Computed values

r2SCAN+U predicts that Li7UO6 (R3) has a 50 K vibrational entropy of 8 J/(mol K).
DFT (r2SCAN) predicts that FeN (F-43m) has a 50 K vibrational entropy of 1.8 J/(mol K).
DFT (r2SCAN) predicts that ZnInF6 (R-3) has a 50 K vibrational entropy of 18.4 J/(mol K).
r2SCAN+U predicts that ScTi2O5 (Cc) has a 50 K vibrational entropy of 3.2 J/(mol K).
DFT (r2SCAN) predicts that SrRh2(P2O7)2 (P-1) has a 50 K vibrational entropy of 21 J/(mol K).
DFT (r2SCAN) predicts that Ca3F7 (C2/m) has a 50 K vibrational entropy of 13 J/(mol K).
DFT (r2SCAN) predicts that IrO2F (Cc) has a 50 K vibrational entropy of 4.0 J/(mol K).
r2SCAN+U predicts that NiP2O7 (P21) has a 50 K vibrational entropy of 6 J/(mol K).
DFT (r2SCAN) predicts that Y(HCO2)3 (R3m) has a 50 K vibrational entropy of 9 J/(mol K).
r2SCAN+U gives MgMnP2O7 (C2) a 50 K vibrational entropy of 10 J/(mol K).
DFT (r2SCAN) gives C40 NbSi2 a 50 K vibrational entropy of 1.2 J/(mol K).
r2SCAN+rVV10 predicts that PbBi6Te10 (R-3m) has a 50 K vibrational entropy of 190 J/(mol K), a 100 K vibrational entropy of 420 J/(mol K), a 200 K vibrational entropy of 694 J/(mol K), a 298 K vibrational entropy of 860 J/(mol K), a 600 K vibrational entropy of 1154 J/(mol K) and a 1000 K vibrational entropy of 1370 J/(mol K). In experiments on it, the standard entropy is 922 J/(mol K) (298 K).